Calculated properties

r2SCAN with HSE06 band edges gives H_i in CsSi(P2O7)F in P2_1 a (+1/−1) charge transition level above the VBM of 3.92 eV and a (+1/−1) charge transition level below the CBM of 3.35 eV.